compound & space group & case & functional & result & measured \\
\hline
CNZr2 & #59 & - & DFT (PBE) & volume 12.7 Å³ per atom & - \\
CdI6Pb2 & #156 & - & GLLB-SC & mean electron effective mass 0.67 electron masses & - \\
BrCu2N & #156 & - & DFT (PBE) & volume 16.7 Å³ per atom & - \\
10H-CSi & #156 & - & HSE06@PBE & calculated band gap 2.96 eV & CSi (4H, P63mc): band gap = 3.23 eV (300 K) \\
HfN4TaW2 & #8 & - & PET-MAD-S 1.6 (machine-learned potential) & volume 10.6 Å³ per atom & - \\
GeCrTe3 & R-3 & +2% biaxial strain in the (0001) plane & PBE+D3(BJ) & strain normal to the (0001) plane -2.523 % & - \\
Cu6Se8TaV & #115 & +1% biaxial strain in the (001) plane & DFT (PBEsol) & volume 21.8 Å³ per atom & - \\
Mo4MnFeB4 & P4/m & +3% biaxial strain in the (001) plane & DFT (PBEsol) & lattice constant a 5.895 Å; lattice constant c 3.066 Å; density 8.382 g/cm³; mean distance to the nearest neighbour 2.155 Å; shortest distance from Fe to its first shell of neighbours 2.386 Å; longest distance from Fe to its first shell of neighbours 2.386 Å & - \\
rutile HfO2 & P42/mnm & -3% biaxial strain in the (001) plane & HSE06@PBE & calculated band gap 5.78 eV & unstrained HfO2 (phase not stated): band gap = 5.78 eV \\
TiSiO4 & Cmmm & - & rigid-ion Morse (force field) & shear modulus (Hill average) 128.7 GPa; Young's modulus (Hill average) 332.9 GPa; Poisson's ratio (Hill average) 0.293; longitudinal speed of sound in a polycrystal 10.31 km/s; transverse speed of sound in a polycrystal 5.580 km/s; elastic Debye temperature 879.5 K & - \\
Si-III & - & +1.5% biaxial strain in the (001) plane & PET-MAD-S 1.6 (machine-learned potential) & lowest optical phonon at the zone centre (negative if imaginary) 175.4 cm⁻¹ & - \\
Li3PS4 & #121 & -1% uniaxial strain along [110] & DFT (PBEsol) & lattice constant a 5.520 Å; lattice constant c 10.03 Å; density 1.956 g/cm³; mean distance to the nearest neighbour 2.191 Å; shortest distance from P to its first shell of neighbours 2.053 Å; longest distance from P to its first shell of neighbours 2.054 Å & - \\